We ran transition-state theory on r²SCAN+rVV10 on one NH3 molecule in amorphous SiO2 of low density (at one cell's bottleneck, in a ring of 9 Si and 9 O atoms, centred 2.8 Å from the nearest atom of the undisturbed glass, closest contact H to O 2.33 Å) (remark: not checked against measurements; the glass is a bond-switching model; one of the path's saddles is unconfirmed, so the barrier may be too low; a lower path may be missing; the top is approximate, as no saddle converged; uncertain by an order of magnitude or more; a real film may be far more permeable) and found that its log10 of that cell's dilute-gas permeability in mol/(m s Pa) at 200 °C is -12.8, its log10 of that cell's dilute-gas permeability in mol/(m s Pa) at 400 °C is -13.2 and its log10 of that cell's dilute-gas permeability in mol/(m s Pa) at 900 °C is -13.4. We ran HSE06 on r²SCAN geometries on an O atom (bonded to 1 In, 1 Ga and 2 Zn; to 1 In and 2 Zn without the defect; 3.66 Å from the defect) at interstitial H (charge -1; as a hydroxyl; nearest metals Zn at 2.6 Å, Zn at 2.7 Å, In at 2.7 Å, Ga at 3.1 Å and Ga at 3.3 Å) in a-InGaZnO<sub>4</sub> (remark: such values missed their lab check; a learned potential made the glass; metals trap two of the electrons, and in HSE06 such forms are almost never as stable as charge +1; includes a lasting rearrangement of the glass) and found that its ¹⁷O quadrupole coupling C_Q (eQV_zz/h) is -2.38 MHz. We ran rev-vdW-DF2 + harmonic transition-state theory on inward diffusion of F at the Al-terminated γ-TiAl(110) surface (indices of the four-atom cell, 1.5 F atoms/nm², from its most stable site on the surface to that up to 2.15 Å deep) (remark: not checked against measurements) and found that its log₁₀ k (T = 200 °C, k in s⁻¹) is -15.2, its log₁₀ k (T = 300 °C, k in s⁻¹) is -10.4 and its log₁₀ k (T = 400 °C, k in s⁻¹) is -7.0. We ran HISS on interstitial H in amorphous In-Ga-Zn-O with an In:Ga:Zn atomic ratio of 3:1:1 (remark: a learned potential made the glass; not checked against measurements; some of its traps are shallow in r2SCAN, and may ionise in a larger cell) and found that its σ of ε(+1/-1) over sites is 0.22 eV and its site-to-site variation (standard deviation) of the +1/-1 level, after any energetically favorable hop at each charge is 0.22 eV. When carbon outdiffusion at the tantalum (110) surface (C coverage 1.6 nm⁻², lowest-energy subsurface site (depth ≤ 2.15 Å) → lowest-energy adsorption site) is calculated with rev-vdW-DF2, the overall electronic energy barrier (w/o ZPVE) is 1.26 eV, the ZPE-corrected barrier minus uncorrected barrier is -0.05 eV and the kinetic prefactor (300 °C) is 1e+13 s⁻¹. When the point defect Cr<sub>La</sub> in hexagonal lanthana (P-3m1, #164) (ground-state structure at each charge state q) is calculated with r2SCAN (remark: not checked against measurements), the relaxation volume for q = -1, E<sub>F</sub> at the VBM is -3.8 Å3 and the defect relaxation volume in charge state -1 at E<sub>F</sub> = E<sub>CBM</sub> is -4.1 Å3. We ran optB88-vdW//rev-vdW-DF2 on the dissociation of adsorbed BH<sub>3</sub> into adsorbed BH<sub>2</sub> and H on (CH<sub>3</sub>)<sub>3</sub>CN-precovered Mo(110) (1.7 (CH<sub>3</sub>)<sub>3</sub>CN per nm²) (in-plane cell area 1.75 nm²) (remark: the same calculation in rev-vdW-DF2 missed its lab check on clean surfaces' barriers; any barrier to entering the layer is left out) and found that its transition-state energy referenced to the vapor-phase reactant is -2.51 eV. When heavily tellurium-doped InP (F-43m, 1.2×10²¹ dopant atoms/cm³ on 6.25% of the phosphorus sites) (neutral dopants in a periodic supercell, lattice constants fixed at the undoped r2SCAN+rVV10 values, without SOC) is calculated with HSE06 on r²SCAN geometries (remark: this method missed its lab check), the computed doping-induced band gap change between the host-like band edges is -0.001 eV. When the V_Si–O complex in TiSi (titanium monosilicide) (Pnma, #62) (O coordination: 5 Ti, incl. E<sub>f</sub>(V_Si) vs. elemental Si, O source: H<sub>2</sub>O, H<sub>2</sub> released) is calculated with PBEsol on rescaled r²SCAN geometries (remark: not checked against measurements), the solution energy E<sub>sol</sub> excluding zero-point energy is 1.13 eV and the ZPE-corrected solution energy (ZPE from r2SCAN) is 0.90 eV. We ran r²SCAN+rVV10 on rev-vdW-DF2 geometries on an ordered monolayer of the phosphonic acid C2H7O3P (R-PO(OH)2 → RPO3H* + H*, R = ethyl, H* on a surface anion) on bare monoclinic HfO2(-111) (remark: not checked against measurements; a small difference, which magnifies errors; at one density or more, a proton has passed between the heads, so the equation gives their average form; at one density or more, protons moved, so the layer isn't quite the equation's product) and found that its differential reaction energy per molecule from 2.29 to 4.58 molecules/nm² (negative = favorable) is -2.1 eV. When the etch step (*Si)2(*SiH)Si(OCH3) + HF(g) → (*Si)2SiF(OCH3) + *SiH2 (HF breaking the Si-Si dimer bond) on Si(100)-(2×1), with one H on each dimer atom (1.18 nm² cell) is calculated with HSE06-D3(BJ)//r²SCAN+rVV10 (remark: not checked against measurements), the pre-reaction adsorption energy (negative = favorable) is -0.44 eV and the reaction energy ΔE<sub>r</sub> (product relative to isolated reactants) is -1.32 eV. We ran DD-PBE0 on an interstitial O2 molecule in amorphous In-Ga-Zn oxide (In:Ga:Zn = 4:1:1) (Fermi level at the conduction band minimum, against O2 gas) (remark: a learned potential made the glass; not checked against measurements, and a related check on crystals missed; without dispersion) and found that its std. dev. of E<sub>form</sub> over sites bordering voids at charge 0 is 0.31 eV, its std. dev. of E<sub>form</sub> over sites bordering voids at charge -1 is 0.35 eV and its std. dev. of E<sub>form</sub> over sites bordering voids at charge -2 is 0.30 eV. When the third transition state in the aqueous cleavage of the Si-O bond of Si(OH)3-OAs(OH)2 (a cluster model of arsenic-doped oxide) by H3PO4 (3 further explicit waters, etchant at 1 mol/L, associative path; at this point: Si-O breaks) is calculated with ωB97M-V/SMD//B3LYP-D4, the Wiberg bond order (WBO) of the silicon–oxygen bond to the leaving group is 0.25, the IAO charge on the central Si atom is 1.90 e and the leaving O atom charge (IAO) is -0.79 e. We ran r²SCAN+rVV10 on the reaction AsH3(g) + H* → AsH2* + H2(g) (exchange with a surface group; the two bonds swap partners) at a surface Ge atom next to Ge on Si(001)-2x1:H (A = 2.36 nm² per surface cell) and found that its interatomic distance of the newly created As-Ge bond in the reaction product is 2.44 Å. We ran r²SCAN+rVV10 on rescaled rev-vdW-DF2 geometries on the P adatom on the mixed Al/Sc-terminated Al<sub>3</sub>Sc(111) surface (P coverage 1.1 atoms/nm², lowest-energy site) (remark: the same calculation in rev-vdW-DF2 missed its lab check on pure metals) and found that its phosphorus adsorption energy ΔE<sub>ads</sub> referenced to PH<sub>3</sub>(g) − 3/2 H<sub>2</sub>(g) (negative values are exothermic) is -1.48 eV. When a near-interface Ga dangling bond with three N back-bonds at SiO<sub>2</sub> on both polar faces of GaN (0.7 Å into the GaN from interface 1, the Ga face, (0001), of GaN against SiO2, total charge +1, reaction: Ga-H + H on an anion → bare Ga + H2) is calculated with r²SCAN + harmonic transition-state theory (remark: one path at one site in one model; only H's modes are counted, with one too many at the saddle; no tunnelling; not checked against measurements), the forward H/D kinetic isotope effect at 125 °C is 1.5 and the forward H/D kinetic isotope effect at 400 °C is 1.2. When single Ag atom on freestanding graphene with a V3 defect (as-landed position, N<sub>sheet</sub> = 69 with PBC) is calculated with r²SCAN+rVV10, the work function on the side with the atom is 4.59 eV. When the dissociation of CH<sub>2</sub>CN⁻ into CHCN⁻ and H in the gas phase (parent molecule: cyanomethyl radical) is calculated with ωB97M-V//ωB97X-D3(BJ) (remark: not checked against measurements), the fragmentation energy at 0 K is 3.98 eV. When 1/2[1-10](110) slip in ZnSe (zinc selenide) (F-43m, #216) is calculated with r2SCAN (remark: not checked against measurements; the true top may lie between two points), the unstable stacking fault energy γ<sub>usf</sub> with in-plane relaxation also allowed is 775 mJ/m² and the normalised shear displacement at the peak of the γ-line, relaxed laterally and along the normal is 0.5. When the reaction CH2CH2I* → CH2ICH* + H* on W(110) is calculated with r²SCAN+rVV10//rev-vdW-DF2 (remark: the same calculation in rev-vdW-DF2 missed its lab check; the path may rise further; only an estimate, as no saddle converged), the activation barrier relative to the adsorbed reactant is 0.24 eV. When a single W adatom on bare GaN(10-10) is calculated with r²SCAN+rVV10 (remark: this method missed its lab check on barriers; a lower site may have been missed; the adatom is metastable, as it's lower once it enters or rearranges the surface; it may sink or react before it hops; assumes that the spin changes freely along the path; functionals disagree on its spin), the activation energy for adatom hopping along the easiest direction is 1.123 eV and the activation energy for surface diffusion by hopping, second-lowest-barrier direction is 2.909 eV. When GaAs (F-43m) (under a constant hydrostatic tension of 2 GPa, in shear on (111) along [11-2], other stresses relaxed, stress and strain counted from the hydrostatic state) is calculated with r2SCAN, the relative volume change at 21% shear strain is -0.7 %, the relative volume change at 24.5% shear strain is -1.0 %, the relative volume change at 28% shear strain is -1.3 %, the relative volume change at 31.5% shear strain is -1.9 %, the relative volume change at 35% shear strain is -2.6 % and the relative volume change at 38.5% shear strain is -3.3 %. We ran r2SCAN on interstitial H in amorphous In-Ga-Zn-O with an In:Ga:Zn atomic ratio of 1:1:4 (O site avg., first neighbours = 1 In + 1 Ga + 2 Zn) (remark: a learned potential made the glass; not checked against measurements) and found that its ΔE relative to the O-site average, q = +1 is 0.16 eV. When the reaction HfCl4 → HfCl3* + Cl* on bare CoSi<sub>2</sub>(111) with the surface stacking sequence Si/Co/Si (A = 1.10 nm² per cell) is calculated with optB88-vdW//r²SCAN+rVV10 (remark: not checked against measurements), the energy of the adsorbed products relative to the separated reactants is -0.97 eV.